Calculated properties

Task: estimate the rev-vdW-DF2 result for Al(CH3)I* dissociation to Al(CH3)* + I* on the Al3Sc(111) surface exposing both Al and Sc.
Answer: Al-I distance in the transition state (breaking bond) 3.12 Å, magnitude of the transition state's imaginary frequency (rigid slab) 63 cm-1, net Bader charge on the adsorbate in the transition state -0.52 e and zero-point correction to the forward barrier -0.01 eV

Q: What does rev-vdW-DF2 give for the reaction Al(N(CH3)2)I* → Al(N(CH3)2)* + I* on Al-terminated θ-CuAl2(001) (remark: the surface itself rearranges)?
A: The Al-I distance in the transition state (breaking bond) is 4.11 Å, the magnitude of the transition state's imaginary frequency (rigid slab) is 25 cm-1 and the zero-point correction to the forward barrier is -0.02 eV.

Q: What does rev-vdW-DF2 give for AlI2* ⟶ AlI* + I* at the Al-terminated (110) facet of γ-phase TiAl?
A: The Al-I distance in the transition state (breaking bond) is 3.24 Å, the magnitude of the transition state's imaginary frequency (rigid slab) is 33 cm-1, the net Bader charge on the adsorbate in the transition state is -0.90 e and the zero-point correction to the forward barrier is -0.01 eV.

Q: What does rev-vdW-DF2 give for the reaction Al(CH2CHCH2)I* → Al(CH2CHCH2)* + I* on Al/Ir-terminated IrAl(110) (remark: DFT didn't follow the whole path)?
A: The Al-I distance in the transition state (breaking bond) is 2.87 Å, the magnitude of the transition state's imaginary frequency (rigid slab) is 18 cm-1, the net Bader charge on the adsorbate in the transition state is 0.83 e and the zero-point correction to the forward barrier is -0.01 eV.